Calculated properties

Within scalar-relativistic Hartree-Fock, an isolated Sb⁰–La⁰ atom pair (ΔE = E$_{pair}$ − ΣE_atom, lowest electronic state identified) (remark: not checked against measurements) is found to have an interaction energy (0.8 Å apart) of 792.3 eV, an interaction energy (0.9 Å apart) of 507.3 eV, an interaction energy (1 Å apart) of 331.1 eV, an interaction energy (1.1 Å apart) of 222.9 eV, an interaction energy (1.2 Å apart) of 154.1 eV and an interaction energy (1.3 Å apart) of 108.7 eV.
an isolated C⁰–Au⁰ atom pair (ΔE = E$_{pair}$ − ΣE_atom, lowest electronic state identified) was studied in scalar-relativistic LDA (remark: not checked against measurements), where its interaction energy (0.5 Å apart) equals 743.0 eV, its interaction energy (0.6 Å apart) equals 415.6 eV, its interaction energy (0.7 Å apart) equals 234.0 eV, its interaction energy (0.8 Å apart) equals 133.0 eV, its interaction energy (0.9 Å apart) equals 76.25 eV and its interaction energy (1 Å apart) equals 43.43 eV.
Within scalar-relativistic Hartree-Fock, an isolated pair of neutral Te and I atoms (lowest electronic state found, relative to the separate atoms) (remark: not checked against measurements) is found to have an interaction energy (1.4 Å apart) of 71.21 eV, an interaction energy (1.5 Å apart) of 49.64 eV, an interaction energy (1.6 Å apart) of 34.32 eV, an interaction energy (1.8 Å apart) of 15.56 eV, an interaction energy (2 Å apart) of 6.188 eV and an interaction energy (2.2 Å apart) of 1.764 eV.
Within scalar-relativistic Hartree-Fock, an isolated Ni⁰–Sr⁰ atom pair (ΔE = E$_{pair}$ − ΣE_atom, lowest electronic state identified) (remark: not checked against measurements) is found to have an interaction energy (0.6 Å apart) of 962.7 eV, an interaction energy (0.7 Å apart) of 543.9 eV, an interaction energy (0.8 Å apart) of 304.5 eV, an interaction energy (0.9 Å apart) of 178.5 eV, an interaction energy (1 Å apart) of 109.3 eV and an interaction energy (1.1 Å apart) of 69.22 eV.
Within scalar-relativistic ωB97M-V, an isolated Ti⁰–Zn⁰ atom pair (ΔE = E$_{pair}$ − ΣE_atom, lowest electronic state identified) (remark: not checked against measurements) is found to have an interaction energy (1.8 Å apart) of 4.147 eV, an interaction energy (2 Å apart) of 2.002 eV, an interaction energy (2.2 Å apart) of 0.944 eV and an interaction energy (2.4 Å apart) of 0.470 eV.
an isolated Zn⁰–Sb⁰ atom pair (ΔE = E$_{pair}$ − ΣE_atom, lowest electronic state identified) was studied in scalar-relativistic MP2 (remark: not checked against measurements), where its interaction energy (1.4 Å apart) equals 27.46 eV, its interaction energy (1.5 Å apart) equals 17.86 eV, its interaction energy (1.6 Å apart) equals 11.57 eV, its interaction energy (1.8 Å apart) equals 4.690 eV, its interaction energy (2 Å apart) equals 1.796 eV and its interaction energy (2.2 Å apart) equals 0.918 eV.
an isolated Hf⁰–Bi⁰ atom pair (ΔE = E$_{pair}$ − ΣE_atom, lowest electronic state identified) was studied in scalar-relativistic r2SCAN (remark: not checked against measurements; lacks spin-orbit coupling, which matters here), where its interaction energy (1.2 Å apart) equals 147.5 eV, its interaction energy (1.3 Å apart) equals 98.13 eV, its interaction energy (1.4 Å apart) equals 65.69 eV, its interaction energy (1.5 Å apart) equals 44.01 eV, its interaction energy (1.6 Å apart) equals 29.25 eV and its interaction energy (1.8 Å apart) equals 12.11 eV.
Within scalar-relativistic r2SCAN, an isolated V⁰–Os⁰ atom pair (ΔE = E$_{pair}$ − ΣE_atom, lowest electronic state identified) (remark: not checked against measurements) is found to have an interaction energy (0.7 Å apart) of 674.9 eV, an interaction energy (0.8 Å apart) of 378.8 eV and an interaction energy (0.9 Å apart) of 217.0 eV.
Within scalar-relativistic PBE0, an isolated Co⁰–As⁰ atom pair (ΔE = E$_{pair}$ − ΣE_atom, lowest electronic state identified) (remark: not checked against measurements) is found to have an interaction energy (0.6 Å apart) of 780.1 eV, an interaction energy (0.7 Å apart) of 458.9 eV, an interaction energy (0.8 Å apart) of 273.5 eV, an interaction energy (0.9 Å apart) of 164.6 eV, an interaction energy (1 Å apart) of 98.25 eV and an interaction energy (1.1 Å apart) of 59.59 eV.
an isolated Cl⁰–Cd⁰ atom pair (ΔE = E$_{pair}$ − ΣE_atom, lowest electronic state identified) was studied in scalar-relativistic PBE0 (remark: not checked against measurements), where its interaction energy (0.25 Å apart) equals 8631.4 eV, its interaction energy (0.3 Å apart) equals 5758.9 eV, its interaction energy (0.35 Å apart) equals 3961.4 eV, its interaction energy (0.4 Å apart) equals 2769.0 eV, its interaction energy (0.5 Å apart) equals 1478.8 eV and its interaction energy (0.6 Å apart) equals 866.1 eV.
Within scalar-relativistic ωB97M-V, an isolated F⁰–Fe⁰ atom pair (ΔE = E$_{pair}$ − ΣE_atom, lowest electronic state identified) (remark: not checked against measurements) is found to have an interaction energy (1.5 Å apart) of -3.351 eV.
Within scalar-relativistic LDA, an isolated Be⁰–N⁰ atom pair (ΔE = E$_{pair}$ − ΣE_atom, lowest electronic state identified) (remark: not checked against measurements) is found to have an interaction energy (1.2 Å apart) of -1.207 eV and an interaction energy (1.3 Å apart) of -2.044 eV.
Within scalar-relativistic ωB97M-V, an isolated P⁰–Se⁰ atom pair (ΔE = E$_{pair}$ − ΣE_atom, lowest electronic state identified) (remark: not checked against measurements) is found to have an interaction energy (1.1 Å apart) of 58.83 eV, an interaction energy (1.2 Å apart) of 37.32 eV, an interaction energy (1.3 Å apart) of 22.38 eV, an interaction energy (1.4 Å apart) of 12.24 eV, an interaction energy (1.5 Å apart) of 5.557 eV and an interaction energy (1.6 Å apart) of 1.281 eV.
Within scalar-relativistic PBE0, an isolated Kr⁰–Rb⁰ atom pair (ΔE = E$_{pair}$ − ΣE_atom, lowest electronic state identified) (remark: not checked against measurements) is found to have an interaction energy (0.7 Å apart) of 675.0 eV, an interaction energy (0.8 Å apart) of 423.8 eV, an interaction energy (0.9 Å apart) of 281.4 eV, an interaction energy (1 Å apart) of 192.3 eV, an interaction energy (1.1 Å apart) of 133.4 eV and an interaction energy (1.2 Å apart) of 94.44 eV.
an isolated B⁰–V⁰ atom pair (ΔE = E$_{pair}$ − ΣE_atom, lowest electronic state identified) was studied in scalar-relativistic ωB97M-V (remark: not checked against measurements), where its interaction energy (0.8 Å apart) equals 53.69 eV, its interaction energy (0.9 Å apart) equals 30.52 eV, its interaction energy (1 Å apart) equals 17.18 eV, its interaction energy (1.1 Å apart) equals 9.524 eV, its interaction energy (1.2 Å apart) equals 5.029 eV and its interaction energy (1.3 Å apart) equals 2.281 eV.
Within scalar-relativistic Hartree-Fock, an isolated Fe⁰–Bi⁰ atom pair (ΔE = E$_{pair}$ − ΣE_atom, lowest electronic state identified) (remark: not checked against measurements; lacks spin-orbit coupling, which matters here) is found to have an interaction energy (1.6 Å apart) of 19.67 eV, an interaction energy (1.8 Å apart) of 9.153 eV, an interaction energy (2 Å apart) of 4.282 eV, an interaction energy (2.2 Å apart) of 2.052 eV and an interaction energy (2.4 Å apart) of 0.800 eV.
Within scalar-relativistic MP2, an isolated pair of neutral Sc and Hf atoms (lowest electronic state found, relative to the separate atoms) (remark: not checked against measurements; lacks spin-orbit coupling, which matters here; far from CCSD(T), as second order isn't enough) is found to have an interaction energy (1.4 Å apart) of 21.32 eV, an interaction energy (1.5 Å apart) of 12.83 eV and an interaction energy (1.6 Å apart) of 7.305 eV.
an isolated He⁰–In⁰ atom pair (ΔE = E$_{pair}$ − ΣE_atom, lowest electronic state identified) was studied in scalar-relativistic MP2 (remark: not checked against measurements), where its interaction energy (0.7 Å apart) equals 83.46 eV, its interaction energy (0.8 Å apart) equals 53.78 eV, its interaction energy (0.9 Å apart) equals 34.92 eV, its interaction energy (1 Å apart) equals 22.79 eV, its interaction energy (1.1 Å apart) equals 15.02 eV and its interaction energy (1.2 Å apart) equals 10.04 eV.
an isolated Rb⁰–Pt⁰ atom pair (ΔE = E$_{pair}$ − ΣE_atom, lowest electronic state identified) was studied in scalar-relativistic r2SCAN (remark: not checked against measurements; lacks spin-orbit coupling, which matters here), where its interaction energy (1.1 Å apart) equals 146.3 eV, its interaction energy (1.2 Å apart) equals 91.88 eV, its interaction energy (1.3 Å apart) equals 57.77 eV, its interaction energy (1.4 Å apart) equals 35.98 eV, its interaction energy (1.5 Å apart) equals 21.92 eV and its interaction energy (1.6 Å apart) equals 12.86 eV.
Within scalar-relativistic MP2, an isolated pair of neutral S and W atoms (lowest electronic state found, relative to the separate atoms) (remark: not checked against measurements; lacks spin-orbit coupling, which matters here) is found to have an interaction energy (0.9 Å apart) of 197.8 eV, an interaction energy (1 Å apart) of 122.4 eV, an interaction energy (1.1 Å apart) of 76.95 eV, an interaction energy (1.2 Å apart) of 48.76 eV, an interaction energy (1.3 Å apart) of 29.18 eV and an interaction energy (1.4 Å apart) of 16.00 eV.
an isolated Mo⁰–Ru⁰ atom pair (ΔE = E$_{pair}$ − ΣE_atom, lowest electronic state identified) was studied in scalar-relativistic CCSD(T) (remark: not checked against measurements), where its interaction energy (1 Å apart) equals 179.8 eV, its interaction energy (1.2 Å apart) equals 62.06 eV and its interaction energy (1.3 Å apart) equals 34.97 eV.
Within scalar-relativistic CCSD(T), an isolated Os⁰–Au⁰ atom pair (ΔE = E$_{pair}$ − ΣE_atom, lowest electronic state identified) (remark: not checked against measurements) is found to have an interaction energy (0.45 Å apart) of 7874.1 eV, an interaction energy (1 Å apart) of 325.7 eV and an interaction energy (1.1 Å apart) of 202.0 eV.
an isolated pair of neutral Cl and Ni atoms (lowest electronic state found, relative to the separate atoms) was studied in scalar-relativistic LDA (remark: not checked against measurements), where its interaction energy (1.8 Å apart) equals -4.434 eV.
an isolated Fe⁰–Tc⁰ atom pair (ΔE = E$_{pair}$ − ΣE_atom, lowest electronic state identified) was studied in scalar-relativistic CCSD(T) (remark: not checked against measurements), where its interaction energy (0.7 Å apart) equals 531.6 eV, its interaction energy (0.8 Å apart) equals 295.0 eV, its interaction energy (0.9 Å apart) equals 169.7 eV, its interaction energy (1 Å apart) equals 99.42 eV, its interaction energy (1.1 Å apart) equals 58.09 eV and its interaction energy (1.2 Å apart) equals 33.12 eV.
an isolated Pd⁰–Tl⁰ atom pair (ΔE = E$_{pair}$ − ΣE_atom, lowest electronic state identified) was studied in scalar-relativistic Hartree-Fock (remark: not checked against measurements), where its interaction energy (0.9 Å apart) equals 488.5 eV and its interaction energy (1 Å apart) equals 311.2 eV.
an isolated pair of neutral Mn and Tl atoms (lowest electronic state found, relative to the separate atoms) was studied in scalar-relativistic LDA (remark: not checked against measurements), where its interaction energy (0.3 Å apart) equals 11083.4 eV, its interaction energy (0.35 Å apart) equals 7327.5 eV, its interaction energy (0.4 Å apart) equals 4986.9 eV, its interaction energy (0.45 Å apart) equals 3516.7 eV, its interaction energy (0.5 Å apart) equals 2548.2 eV and its interaction energy (0.6 Å apart) equals 1382.5 eV.
Within scalar-relativistic r2SCAN, an isolated pair of neutral Zr and Nb atoms (lowest electronic state found, relative to the separate atoms) (remark: not checked against measurements) is found to have an interaction energy (0.7 Å apart) of 804.8 eV, an interaction energy (0.8 Å apart) of 498.1 eV and an interaction energy (0.9 Å apart) of 308.0 eV.
an isolated pair of neutral Y and Sn atoms (lowest electronic state found, relative to the separate atoms) was studied in scalar-relativistic Hartree-Fock (remark: not checked against measurements), where its interaction energy (0.3 Å apart) equals 11422.0 eV, its interaction energy (0.35 Å apart) equals 7853.7 eV, its interaction energy (0.4 Å apart) equals 5432.6 eV, its interaction energy (0.45 Å apart) equals 3858.4 eV, its interaction energy (0.5 Å apart) equals 2837.2 eV and its interaction energy (0.6 Å apart) equals 1644.5 eV.
an isolated He⁰–V⁰ atom pair (ΔE = E$_{pair}$ − ΣE_atom, lowest electronic state identified) was studied in scalar-relativistic CCSD(T) (remark: not checked against measurements; less sure, as one determinant describes the pair poorly), where its interaction energy (0.07 Å apart) equals 5908.8 eV.
an isolated pair of neutral Mg and W atoms (lowest electronic state found, relative to the separate atoms) was studied in scalar-relativistic PBE0 (remark: not checked against measurements), where its interaction energy (0.6 Å apart) equals 701.4 eV, its interaction energy (0.7 Å apart) equals 407.9 eV and its interaction energy (0.8 Å apart) equals 254.0 eV.
an isolated B⁰–Y⁰ atom pair (ΔE = E$_{pair}$ − ΣE_atom, lowest electronic state identified) was studied in scalar-relativistic LDA (remark: not checked against measurements), where its interaction energy (0.4 Å apart) equals 834.1 eV, its interaction energy (0.45 Å apart) equals 604.0 eV, its interaction energy (0.5 Å apart) equals 447.7 eV, its interaction energy (0.6 Å apart) equals 261.4 eV, its interaction energy (0.7 Å apart) equals 160.1 eV and its interaction energy (0.8 Å apart) equals 98.40 eV.
an isolated V⁰–Ba⁰ atom pair (ΔE = E$_{pair}$ − ΣE_atom, lowest electronic state identified) was studied in scalar-relativistic Hartree-Fock (remark: not checked against measurements), where its interaction energy (2.2 Å apart) equals 3.270 eV and its interaction energy (2.4 Å apart) equals 2.113 eV.